Simulation summary

Crystal  Space group  System  Theory  Remark  Result
zirconium monocarbide  #225  Mo diffusion by exchange with a vacancy, Zr sublattice, paired with V_Zr, rich limits at the elemental references or the onset of spontaneous vacancy formation, other compounds not considered  r²SCAN  this method missed its lab check; a lower path may be missing; diffusion in real samples may be far faster  activation energy of diffusion with equilibrium vacancies (Zr-rich) 12.09 eV; activation energy of diffusion with equilibrium vacancies (C-rich) 10.95 eV
vapor-phase ligand metathesis of RhHCl2 with SiH4 giving RhH2Cl and SiH3Cl  -  -  PBE0-D3(BJ)//ωB97X-D3(BJ)  not checked against measurements; DFT didn't confirm the whole path; the saddle lies below the separated products; part of the path wasn't followed, so the barrier may be higher  transition-state enthalpy at 298 K (relative to the separated reactants, singlet path) -103.0 kJ/mol
aqueous-phase W–O bond scission in the WO3 cluster model WO2(OH)-OWO2OH by HO2⁻ without O–O cleavage in the anion  -  3 additional explicit waters, etchant concentration 1 mol L⁻¹, via initial coordination of the entering ligand to the metal, not the lowest route located  r2SCAN-D4/SMD//B3LYP-D4  this method missed its lab check; the metal has fewer neighbors than in many solids, so may react far more easily than its film; the metal may hold too few waters; ωB97M-V's barriers on metals are below measured ones; forms with a further bridge, which can be much lower, were left out  Gibbs energy barrier at 25 °C (largest rise from the reactants or any minimum reached first) 42.6 kJ/mol
hydroxyl-terminated α-Al2O3(0001) (15.3 μ-OH/nm²)  -  band of the rock of CH3 bonded to Si (the 2nd highest in wavenumber of 3 such; 2 modes per cell) at the reacting site before the step O-SiMe3* + TiCl4 → O-TiCl3* + SiMe3Cl (earlier: SiMe3(NMe2) binds at O-H and loses NMe2 as HNMe2), 1.4 nm² supercell  PBEsol  such values missed their lab check in r2SCAN+rVV10  harmonic wavenumber (intensity-weighted mean) 728 cm-1
SiO2 on (001) silicon (model 2)  -  Si dangling bond (backed by three Si, a centre of the Pb family) near the interface, 1.2 Å into the Si from interface 2, total charge 0, reaction: Si-H + NH3 → Si-NH2 + H2  HSE06  one path at one site in one model; the bonds that change differ from those named; the products have a lower arrangement; not checked against measurements  energy of the final state relative to the neutral passivated site alone and NH3 in the gas 1.57 eV
polar orthorhombic HfO2 (space group Pca2_1) with 9.38% of the cations replaced by Y and 9.38% by V  -  at zero stress, one Hf26Y3V3O64 SQS realization, spatially uniform switching, roles of polar and spacer layers exchanged  PBEsol  not checked against measurements  energy of the reversed state relative to the start, with the dopants left in place 11.5 meV per formula unit; spontaneous polarization (half the charge switched along c) 45.7 μC/cm²
magnesia  #225  Cu-for-Mg substitution, charge +1, spin 1, about Oh symmetry, nucleus: Cu with 6 O at 2.03 Å, part of the defect and with the most spin  HSE06  -  net spin on the atom (in its Voronoi cell) 1.024 electrons; net s spin on the atom (in its PAW sphere) -0.009 electrons; net p spin on the atom (in its PAW sphere) -0.015 electrons; net d spin on the atom (in its PAW sphere) 1.062 electrons
low quartz (silicon dioxide)  -  Ga-for-Si substitution complexed with a Ge-for-Si substitution, charge 0, spin 1/2, about C1 symmetry, nucleus: O with 1 Si at 1.60 Å and 1 Ga at 1.78 Å, 2.75 Å from the atom with the most spin  PBEsol on HSE06 geometries  HSE06, which gave the structure, may spread the hole too far  isotropic ¹⁷O hyperfine coupling a -7.34 MHz; axial ¹⁷O hyperfine coupling b (A∥ = a + 2b) -21.6 MHz; quadrupole coupling eQVzz/h of ¹⁷O -3.60 MHz; net spin on the atom (in its Voronoi cell) 0.139 electrons
4H-SiC  P63mc  P on Si's site next to interstitial F, 4H polytype, charge +1, spin 1/2, on the quasi-cubic site of Si, about C1 symmetry, nucleus: P with 4 C at 1.77 to 1.84 Å, part of the defect, 1.77 Å from the atom with the most spin  DD-PBE0 on HSE06 geometries  this charge is never the stable one; the isotropic part lacks core polarization  isotropic ³¹P hyperfine coupling a -17.2 MHz; axial ³¹P hyperfine coupling b (A∥ = a + 2b) -2.89 MHz
amorphous indium-zinc oxide (1:5 In:Zn)  -  O atom (bonded to 1 In and 2 Zn at 1.94 to 2.06 Å), defect-free, melt-quenched sample 6  LAK on r2SCAN geometries  such values missed their lab check; a learned potential made the glass  quadrupole coupling C_Q of ¹⁷O 2.36 MHz
luzonite Ga3AlAs4  P-43m  Au on Ga's site, an ordered alloy  HSE06  -  emission width at 300 K (electron capture at charge -1) 0.23 eV
β-Si3N4(10-10) with 4.5 NH2 and 4.5 NH per nm²  -  band of the antisymmetric Si-N stretch of NH bonded to two Si (one mode per cell) at the reacting site after the step N-H* + SiMe3(NMe2) → N-SiMe3* + HNMe2, 1.3 nm² cell  HSE06-D3(BJ)  the product may have lower forms  mean length of the stretching bonds 1.730 Å
Mg_Co at the Si-terminated CoSi2(111)/Ru(0001) coincidence interface  -  Γ = 1/0.86 atoms/nm², 7:13 interface supercell, twisted by 5.2°, Ru lattice strained 2% and 2%  r²SCAN  not checked against measurements; an idealized interface, with no sites tried inside the Ru  segregation energy from its most stable form, off the lattice sites beside an empty Co site, in bulk CoSi2 (negative if bound) (most stable site) -2.49 eV
amorphous In-Ga-Zn oxide (In:Ga:Zn = 1:2:1)  -  O atom (bonded to 1 In, 1 Ga and 1 Zn; 3.54 Å from the defect) at interstitial H (charge -1; as H on metal; nearest metals Ga at 1.6 Å, Zn at 2.2 Å, Zn at 2.6 Å, Ga at 3.1 Å and Ga at 3.2 Å)  r²SCAN  such values missed their lab check; a learned potential made the glass; usually not the lowest form at this charge; includes a lasting rearrangement of the glass  quadrupole coupling C_Q of ¹⁷O 6.04 MHz; field-gradient asymmetry η 0.32
carbon  #227  substitutional N dopant complexed with a monovacancy, charge +1, C3v symmetry, atom: the defect's N, with 3 C as neighbours  r²SCAN  -  single-atom (Einstein) wavenumber (stiffest axis, with all other atoms held) 909 cm-1; single-atom (Einstein) wavenumber (middle axis, with all other atoms held) 898 cm-1; single-atom (Einstein) wavenumber (softest axis, with all other atoms held) 691 cm-1
gas-phase reaction MoO2(acac)2 + cyclo[NHSiH2NHSiH2] → MoO(cyclo[NSiH2NHSiH2])(acac)2(OH)  -  second reactant: a molecular model of a silazane ring of two Si; surface modeled: silicon nitride; acac: acetylacetonate  ωB97X-D3(BJ)  a structure keeps a stray imaginary mode  H-N distance (reacting bond in the second reactant) 1.00 Å; H-N Mayer bond order (reacting bond in the second reactant) 0.96
reaction Rh(acac)(CO)2* + H* → Rh(CO)2* + Hacac* on Rh(211) precovered with 11.2 H per nm²  -  1.78 nm² cell, Hacac: acetylacetone (enol), acac: acetylacetonate  harmonic transition-state theory on optB88-vdW//rev-vdW-DF2  the same calculation in rev-vdW-DF2 missed its lab check on clean surfaces' barriers; the barrier may be too low, as DFT didn't follow the whole path; DFT didn't follow the whole path; may be too fast, as any rise to the separated fragments isn't counted  log10 of the forward rate constant in s⁻¹ (200 °C, per site at unit coverages) 9.5; log10 of the forward rate constant in s⁻¹ (300 °C, per site at unit coverages) 10.2; log10 of the forward rate constant in s⁻¹ (400 °C, per site at unit coverages) 10.7
gas-phase dissociative ionization e⁻ + Hf(GeH3)(NMe2)3 → Hf(NMe2)3⁺ + GeH3 + 2 e⁻  -  -  PBE0-D3(BJ)//ωB97X-D3(BJ)  not checked against measurements  thermochemical threshold energy at 0 K 8.35 eV
amorphous gallium-zinc oxide (1:1 Ga:Zn)  -  O atom (neighbours Ga at 1.86 Å (which has 4 O), Zn at 1.93 Å (4 O), Ga at 1.96 Å (5 O); 3.63 Å from the defect) at an O vacancy holding one H (charge -1; as H on metal; the missing O was bonded to 2 Ga and 1 Zn; nearest metals Ga at 1.2 Å, Ga at 1.7 Å, Zn at 2.7 Å, Ga at 3.5 Å and Zn at 3.6 Å)  HSE06 on r2SCAN geometries  such values missed their lab check; a learned potential made the glass; metals trap two of the electrons  quadrupole coupling C_Q of ¹⁷O 6.03 MHz; field-gradient asymmetry η 0.35
HfZrO4  Pc  Ta on Hf's site next to a vacancy of O, polar orthorhombic phase, Hf and Zr in alternate (001) planes, charge -2, spin 1/2, on the O site with 1 Hf and 2 Zr at a mean 2.11 Å, about C1 symmetry, nucleus: O with 1 Hf at 2.05 Å, 1 Ta at 2.12 Å and 1 Zr at 2.15 Å, 2.12 Å from the atom with the most spin  HSE06  the sign means little, as η is near 1  quadrupole coupling eQVzz/h of ¹⁷O -2.06 MHz; field-gradient asymmetry η 0.94
V_N near the Si2N2O/Si(001) interface  -  layer: amorphous Si2N2O, distance from interface 1: 0.4 Å, bonded atoms: 3 Si  r²SCAN  one site in one model; a metastable level in HSE06; the same calculation in HSE06 missed its lab check  transition level above valence band of Si (0/-1) 0.75 eV
single magnesium atom on the (100) face of tantalum  -  -  r2SCAN+rVV10  this method missed its lab check on metal adatoms  adsorption energy from the free atom (negative if bound) -1.886 eV
surface-hydroxylated m-HfO2(-111) (2.3 OH_t and 2.3 OH_br per nm²)  -  N atom (in C8H24N4Ta; bonded to 2 C and Ta; one of 3 alike) of the adsorbed product of the step O-H* + Ta(NMe2)5 → O-Ta(NMe2)4* + HNMe2, adsorption density 0.76 nm⁻²  HSE06 ΔSCF on r2SCAN+rVV10 geometries  its lab check passed, but had no case like this; the product may have lower forms  core-level N 1s binding energy (from the vacuum level of the adsorbate-free surface, calibrated to one measured line) 403.03 eV
a single Sb adatom at a close-packed step of Cu(100)  -  -  PBEsol  the same calculation in r2SCAN+rVV10 missed its lab check on barriers  hopping barrier on the upper terrace 0.690 eV; hopping barrier along the step's foot 0.302 eV; barrier for descending the step by a hop, from its upper edge 1.206 eV; Ehrlich-Schwoebel barrier by a hop (descent saddle less terrace saddle) 0.468 eV; barrier for descending the step by exchange, from its upper edge 0.607 eV; Ehrlich-Schwoebel barrier by exchange (descent saddle less terrace saddle) -0.131 eV
HCOOH* → HCOO* + H* on Ru(0001) with 1.9 chd per nm²  -  1.59 nm² cell, chd: 1,3-cyclohexadiene  RPBE//rev-vdW-DF2  -  activation barrier from the adsorbed reactant 0.26 eV; reverse activation barrier from the separately adsorbed products 1.29 eV
gaseous NI3  -  name: nitrogen triiodide  binary-encounter-Bethe (BEB) theory on G0W0 levels//ωB97X-D3(BJ)  not checked against measurements  electron-impact ionization rate coefficient (Maxwellian electrons, kT = 2 eV) 1.1e-15 m³/s; electron-impact ionization rate coefficient (Maxwellian electrons, kT = 3 eV) 7.4e-15 m³/s; electron-impact ionization rate coefficient (Maxwellian electrons, kT = 5 eV) 4e-14 m³/s; electron-impact ionization rate coefficient (Maxwellian electrons, kT = 10 eV) 1.7e-13 m³/s
layered hexagonal (held flat) AlN with Zn on 4.17% of the cation sites and Ge on 4.17% of the cation sites  -  stress-free, one quasi-random Al44Zn2Ge2N48 cell  r2SCAN+rVV10  -  effective coordination number of N 4.6; mean bond length of N 1.946 Å
clean Si(100)-p(2×2) buckled-dimer surface after addition of 5.1 HBr per nm²  -  recoil ejection of SiH2 from the surface, T = 0 K, supercell area 1.18 nm², one trajectory following a 6.18 eV outward normal recoil of the whole SiH2 species, with its Si atom 2.05 Å deeper than the topmost atom and 2 Si–Si bonds to the surface  r2SCAN molecular dynamics  -  kinetic energy of the SiH2 along the normal (at 8.63 fs) 5.21 eV; kinetic energy of the SiH2 along the normal (at 18.73 fs) 3.34 eV; kinetic energy of the SiH2 along the normal (at 31.42 fs) 1.63 eV; kinetic energy of the SiH2 along the normal (at 48.87 fs) 0.73 eV; kinetic energy of the SiH2 along the normal (at 75.27 fs) 0.46 eV; kinetic energy of the SiH2 along the normal (at 106.07 fs) 0.41 eV
cobalt metal  #194  under uniaxial strain perpendicular to (11-20), in-plane lattice parameters fixed  PBEsol  -  true tensile stress (at 1.2% tensile strain) 4.64 GPa; true tensile stress (at 3% tensile strain) 10.7 GPa; true tensile stress (at 6% tensile strain) 18.2 GPa; true tensile stress (at 9% tensile strain) 23.3 GPa
cubic yttrium(III) oxide  -  Al-for-Y substitution complexed with a native O interstitial, charge 0, C1 symmetry, local vibrational mode: the highest of 2, mainly a stretch of O-O  r²SCAN  -  share of the mode's kinetic energy (on an O 1.49 Å from the defect's O) 0.54; share of the mode's kinetic energy (on the defect's O) 0.45; angle of the motion from a ⟨110⟩ direction (for the defect's O) 9 degrees
c-indium sesquioxide  -  Zn-for-In substitution complexed with the In vacancy, In sites: CN = 6 to O, d_avg = 2.18 Å, and CN = 6 to O, d_avg = 2.19 Å, M = 3 μB (q = +1), 2 μB (q = 0)  HISS  the same atoms are lower as another defect; the spin is unsure; such values missed their lab check  relaxation energy (charge +1, from the geometry of charge 0) 1.18 eV; Huang Rhys factor (charge +1, from the geometry of charge 0) 37; effective phonon energy (charge +1, along the +1/0 configuration coordinate) 28 meV; relaxation energy (charge 0, from the geometry of charge +1) 1.26 eV; Huang Rhys factor (charge 0, from the geometry of charge +1) 36; effective phonon energy (charge 0, along the +1/0 configuration coordinate) 31 meV
beta-gallia  #12  C-for-O substitution complexed with the O vacancy, 3-fold Ga-coordinated O site (mean distance 1.91 Å) and 4-fold Ga-coordinated O site (mean distance 2.01 Å), total magnetic moment 1 μB for q = +1 and 0 μB for q = 0, metastable configuration for q = +1  HSE06  one charge is never the lowest (negative U)  transition level above valence band (+1/0) 2.36 eV; transition level below conduction band (+1/0) 1.85 eV